Computed values

formula & symmetry & case & method & remark & result \\
\hline
VSi & P213, cubic & - & vdW-DF3-opt2 & - & volume 13.2 Å³/atom \\
KFe2IO6 & R3, rhombohedral & - & HISS & - & calculated lowest direct bandgap 4.545 eV; largest atomic spin magnetic moment 4.121 Bohr magnetons \\
ordered HgSe0.5Te0.5 & Pmmn, orthorhombic & - & DFT (r2SCAN) & - & volume 26.1 Å³/atom \\
Pt2CuAl5 & Pm, monoclinic & - & BEEF-vdW & - & formation energy from the elements -0.50 eV/atom \\
L12 TiIr3 & Pm-3m, cubic & - & DFT-PBEsol & - & bulk modulus B0 328 GPa \\
AlGaNP & P1 & +1.5% uniaxial strain along [100] & PET-MAD-S 1.6 (machine-learned potential) & without LO-TO splitting & highest optical phonon frequency at Γ 681 cm-1 \\
hexagonal-diamond germanium & P63/mmc, hexagonal & +2% strain along [1-100], no Poisson relaxation & optB88-vdW & - & strain energy 3.396 meV per atom; longitudinal stress in uniaxial tension (+) or compression (−) 2.265 GPa \\
HfZrTiTeSe5 & P1, triclinic & - & r2SCAN+D3(BJ) & - & theoretical density 6.119 g/cm^3; mean nearest-neighbor separation 2.620 Å; unit cell dimension a 6.466 Å; cell length b 6.468 Å; cell parameter along the c axis 7.299 Å; mean distance d_avg of the 3 nearest atoms from the Se site 2.638 Å \\
Ta2V2WCr & P4mm, tetragonal & - & HISS & - & volume 14.8 Å³/atom \\
Cd4SeS2Te & Pm, monoclinic & - & DFT (r2SCAN) & - & volume 28.5 Å³/atom \\
ordered NiGa0.25Al0.75 & P4/mmm, tetragonal & - & PET-OMat-S (machine-learned potential) & - & VRH shear modulus G 65.43 GPa; Hill Young's modulus EH 172.2 GPa; elastic tensor component C11 195.8 GPa; elastic tensor component C12 136.5 GPa; elastic tensor component C13 135.8 GPa; elastic tensor component C33 196.4 GPa \\
KAg2Sb & Fm-3m, cubic & - & DFT-PBEsol & - & volume 22.5 Å³/atom \\
ScInGaN3 & P3m1, trigonal & 12 GPa & DFT-PBEsol & - & volume 10.5 Å³/atom \\
SrMg2Bi2 & I4/mmm, tetragonal & - & hybrid DFT (HSE06) & - & lowest ω_opt(Γ) (< 0 if imaginary) 50.14 cm-1 \\
Ti2MoPt & Fm-3m, cubic & - & HSE12s & - & density of states N(E) averaged over approximately EF ± 0.2 eV 0.189 states/eV per atom; Fermi-surface average of vF 3.919 10⁵ m/s \\
ordered In0.75Al0.25As & R3m, rhombohedral & - & DFT-PBEsol & - & lowest ω_opt(Γ) (< 0 if imaginary) 35.62 cm-1 \\